First-principles data

formula & symmetry & case & method & result \\
\hline
Mg4Ag3In & P4/mmm & - & r2SCAN meta-GGA & lattice parameter along the a axis 4.648 Å; c lattice constant 7.052 Å; ρ 5.839 g/cm3; mean nearest-neighbour (NN) spacing 2.889 Å \\
CdAlAsTe & R3m & - & DFT (PBEsol) & orientationally averaged effective hole mass (harmonic average) 0.143 mₑ; VRH shear modulus G 23.35 GPa; E_VRH 61.15 GPa; C11 85.75 GPa; C12 34.48 GPa \\
Al2SSe2 & Cm & on the lattice of Ga2SSe2 & r2SCAN meta-GGA & calculated bandgap energy 1.81 eV \\
HfTaNbC3 & P3m1 & (11-20) biaxial strain, ε_∥ = +2.4%, ε_⊥ = 0 & rev-vdW-DF2 & density of electronic states g(E) within roughly 0.2 eV on either side of the Fermi level 0.303 states/eV per atom \\